Calculated properties

| compound | symmetry | case | method | remark | result |
|---|---|---|---|---|---|
| Co₆Zn₃Al₂Ga | Cmmm | - | PET-OMat-S (machine-learned potential) | without LO-TO splitting | top zone-centre optical mode 354 cm^-1 |
| willemite-II Si3N4 | I-43d | - | r²SCAN | doubtful | directionally averaged hole effective mass (harmonic mean) 1.325 mₑ |
| Sc₂Ni₉Ga | P4/mmm | -1.2% biaxial strain in the (001) plane | PBEsol | - | mean atomic volume 11.7 Å3/atom |
| Cd₂GeSe₄ | Aem2 | - | MACE-MPA-0 (machine-learned potential) | - | isotropic aggregate V_S 1.508 km/s; Debye temperature from elastic wave velocities 163.9 K |
| KAgHgS2 | P-1 | - | SevenNet-0 (machine-learned potential) | - | mean atomic volume 28.6 Å3/atom |
| Sr2AlNbO6 | Fm-3m | +1.5% biaxial strain in the (001) plane | M06-2X | - | calculated minimum direct band gap 7.858 eV |
| TiSi₄C₅ | R3m | +1% uniaxial strain along [1-100] | r²SCAN | - | m_e* 0.51 mₑ |
| AgTaO₃ | C2/m | - | PBEsol | - | m_e* 0.50 mₑ |
| C5H6N2O5 | P-1 | - | r2SCAN+D3(BJ) | doubtful: the cell isn't fully relaxed | directionally averaged hole effective mass (harmonic mean) 2.215 mₑ |
| SrMoAsO₂ | P4/mmm | - | r²SCAN | - | formation enthalpy -1.57 eV per atom |
| NbAs₂ | C2/m | -3% biaxial strain in the (100) plane, other dimensions held | PBEsol | - | elastic strain energy 34.21 meV per atom; avg. in-plane stress (+ = tension) -10.81 GPa |
| Hg₂Zn₃S₄Te | R3m | - | M08-SO | - | calculated band gap E_g 1.41 eV |